SG4 run on Ti3Ni2Au3 (P-62m) finished: density of states N(E) averaged over approximately EF ± 0.4 eV = 0.927 states/eV per atom
DFT (PBEsol) run on LiCoPO4 (C2/c), neutral Li-on-P antisite, 42-atom cell, from the pure elements finished: E_f = 4.32 eV
DFT (r2SCAN) run on La2AgCu (Pmn2_1), gold replacing silver (Au_Ag), 1-in-8 replacement finished: unit-cell parameter a = 4.792 Å, b-axis lattice constant = 7.702 Å, cell parameter along the c axis = 5.804 Å, doped-site bond distance d_avg, averaged over the 9 nearest neighbours = 3.095 Å, change in average atomic volume = -0.175 %
BEEF-vdW run on TaMoReSe6 (Cm), free-standing 2D crystal, 2 layers thick finished: ionisation energy = 5.33 eV
hybrid DFT (HSE06) run on Ti2GaC (R3m) (remark: doubtful: it includes the strain energy of another functional's geometry) finished: formation energy per atom = -0.87 eV per atom
HSE03 run on Fe3As(0001) surface (P6_3/mmc), film thickness 6.3 Å finished: total magnetic moment per atom = 2.29 μB/atom
DFT (r2SCAN) run on Cd7Se2Te5 (R3m), zinc replacing cadmium (Zn_Cd) (site 4 of 7), 1-in-21 replacement finished: substitution energy E_sub = 0.23 eV
MACE-MPA-0 (machine-learned potential) run on Mg2La2Bi2O (I4/mmm) finished: cell volume per atom = 24.9 Å^3/atom